Computed values

When KCd2F5 in Immm is calculated with DFT (PBEsol) (remark: without LO-TO splitting), the ω_max(Γ) is 449 1/cm.
We ran DFT (PBEsol) on CaLa2Ni4Ga2 in C2/m (remark: without LO-TO splitting) and found that its ω_max(Γ) is 282 1/cm.
We ran DFT (PBEsol) on Cs5CuSb2 in R-3m (remark: without LO-TO splitting) and found that its ω_max(Γ) is 239 1/cm.
We ran PET-OMat-S (machine-learned potential) on AgSn2As3 in Cc (remark: without LO-TO splitting) and found that its ω_max(Γ) is 211 1/cm.
We ran PET-OMat-S (machine-learned potential) on Fe3PdNi6 in P21/m (remark: without LO-TO splitting) and found that its ω_max(Γ) is 272 1/cm.
We ran r2SCAN meta-GGA on Zr6VGa2 in P-62m (remark: doubtful: it relaxed to a cell whose proportions differ from the given one's by over 8%; without LO-TO splitting) and found that its ω_max(Γ) is 280 1/cm.
We ran PET-OMat-S (machine-learned potential) on Ca2AuGa in P4/mmm (remark: without LO-TO splitting) and found that its ω_max(Γ) is 196 1/cm.
We ran DFT (PBEsol) on Pt6Ga8Ge in R-3 (remark: without LO-TO splitting) and found that its ω_max(Γ) is 231 1/cm.
We ran r2SCAN meta-GGA on HgN2 in C2/m (remark: without LO-TO splitting) and found that its ω_max(Γ) is 2405 1/cm.
When Fe2PdNi6 in C2/m is calculated with EAM (force field) (remark: without LO-TO splitting), the ω_max(Γ) is 286 1/cm.
We ran MACE-MPA-0 (machine-learned potential) on Cu2NiO3 in Pmmn (remark: not the ground state; without LO-TO splitting) and found that its ω_max(Γ) is 501 1/cm.
We ran PET-OMat-S (machine-learned potential) on Cd4HgS3Te2 in Cm (remark: without LO-TO splitting) and found that its ω_max(Γ) is 260 1/cm.
We ran DFT (PBEsol) on ZnHfN2 in I-42d (remark: without LO-TO splitting) and found that its ω_max(Γ) is 739 1/cm.
We ran DFT (PBEsol) on TlCdSbCl6 in P312 (remark: without LO-TO splitting) and found that its ω_max(Γ) is 247 1/cm.
When Sr3NiAg in C2/m is calculated with MACE-MPA-0 (machine-learned potential) (remark: without LO-TO splitting), the ω_max(Γ) is 209 1/cm.
We ran DFT (PBEsol) on Mg2Cd2S3Te in R3m (remark: without LO-TO splitting) and found that its ω_max(Γ) is 372 1/cm.
We ran PET-MAD-S 1.6 (machine-learned potential) on Ti4GaC2Se in P-6m2 (remark: without LO-TO splitting) and found that its ω_max(Γ) is 594 1/cm.
We ran DFT (PBEsol) on CdSiSb2 in I-42d (remark: without LO-TO splitting) and found that its ω_max(Γ) is 330 1/cm.
When SrInP in P4/nmm is calculated with PET-OMat-S (machine-learned potential) (remark: without LO-TO splitting), the ω_max(Γ) is 311 1/cm.
We ran DFT (PBEsol) on HfTa5Mo6 in Immm (remark: without LO-TO splitting) and found that its ω_max(Γ) is 233 1/cm.
We ran PET-OMat-S (machine-learned potential) on Mg5MnPt6 in Immm (remark: without LO-TO splitting) and found that its ω_max(Γ) is 327 1/cm.
We ran DFT (PBEsol) on Ni4ZnAl in C2/m (remark: without LO-TO splitting) and found that its ω_max(Γ) is 342 1/cm.
When IrNi5 in Cm is calculated with DFT (PBEsol) (remark: without LO-TO splitting), the ω_max(Γ) is 293 1/cm.
When GaAl4P4As in Imm2 is calculated with DFT (PBEsol) (remark: without LO-TO splitting), the ω_max(Γ) is 440 1/cm.